Simulation summary

monoclinic Hf8 N12 Sc1 Ti1(132) surface (C2/m), slab: large | DFT (r2SCAN) | r²SCAN ΔE_ads(H): -0.15 eV
tetragonal Cu2 Hg2 Mn1 Ti2(001) surface (I4/mmm), slab: large | DFT (r2SCAN) | r²SCAN ΔE_ads(H): 0.43 eV
TaNb2Ni9 (I4/mmm), slab: large | DFT (r2SCAN) (remark: −0.80 eV and −0.90 eV on other faces) | r²SCAN ΔE_ads(H): -0.66 eV
Heusler Ni2ZnGe(110) surface, slab: large | DFT (r2SCAN) | r²SCAN ΔE_ads(H): -0.49 eV
IrTe2 (P-3m1), (0001) surface, slab: large | DFT (r2SCAN) | r²SCAN ΔE_ads(H): 0.32 eV | r²SCAN adsorption energy of OOH: 4.13 eV | atomic hydrogen adsorption energy minus OOH adsorption energy from the r²SCAN meta-GGA: -3.80 eV
rhombohedral Ni3 Se8(10-10) surface (R-3), slab: large | DFT (r2SCAN) | r²SCAN ΔE_ads(H): -0.12 eV | r²SCAN adsorption energy of OOH: 4.23 eV | atomic hydrogen adsorption energy minus OOH adsorption energy from the r²SCAN meta-GGA: -4.35 eV
tetragonal C1 Co1 Sc1(001) surface (P42/mmc), slab: large | DFT (r2SCAN) | r²SCAN ΔE_ads(H): -1.27 eV
trigonal Bi3 La5 Pt2 Sb2(01-14) surface (P-3m1) | DFT (r2SCAN) | r²SCAN ΔE_ads(H): -0.84 eV
hexagonal Al2 Mn1 Si1(10-10) surface (P63/mmc) | DFT (r2SCAN) | r²SCAN ΔE_ads(H): -0.22 eV | r²SCAN ΔE_ads(N): -0.82 eV | r2SCAN-calculated ΔΔE_ads(H − N): 0.60 eV
trigonal Ga7 Ni9 Zn2 (P-31m), slab: large | DFT (r2SCAN) | r²SCAN ΔE_ads(H): -0.44 eV | r²SCAN adsorption energy of CH3: 0.87 eV | atomic hydrogen adsorption energy minus CH3 adsorption energy from the r²SCAN meta-GGA: -1.31 eV
RuB2 (R-3m), (10-11) surface | DFT (r2SCAN) | r²SCAN ΔE_ads(H): -0.61 eV | r²SCAN ΔE_ads(S): -1.40 eV | r2SCAN-calculated ΔΔE_ads(H − S): 0.79 eV
tetragonal Au2 Ti2 Zn1(001) surface (I4/mmm), slab: large | DFT (r2SCAN) | r²SCAN ΔE_ads(H): -0.25 eV | r²SCAN adsorption energy of OH: -0.42 eV | atomic hydrogen adsorption energy minus OH adsorption energy from the r²SCAN meta-GGA: 0.17 eV